| compound | method | formation energy from the elements [eV/atom] | lab value |
|---|---|---|---|
| gahnite (Al2ZnO4) | r²SCAN+D3(BJ)-ATM | -2.92 | formation enthalpy = -2071.1 kJ/mol, or -3.0665 eV/atom (cubic, 298 K) |